crystal	system	functional	remark	log10 of the Ru(0001)/SiO2 uptake rate ratio at 150 °C	log10 of the Ru(0001)/SiO2 uptake rate ratio at 250 °C
pair of bare Ru(0001) and, as its reference, amorphous SiO2 with 4.1 OH/nm²	initial uptake of tetrakis(dimethylamido)titanium after the inhibitor bis(dimethylamino)dimethylsilane (100 Pa; a full layer wherever it stays), P_prec = 10 Pa	transition-state theory on rev-vdW-DF2//r²SCAN+rVV10 (no better than guessing on published processes)	this method missed its lab check on sticking probabilities; first steps on ideal surfaces, not a film's selectivity; one patch of a glass that a learned potential made; the slab has a lower form; this approach missed its lab check on selectivity; uptake on Ru(0001) may be too high; uptake on SiO2 may be too high	-10.8	-9.3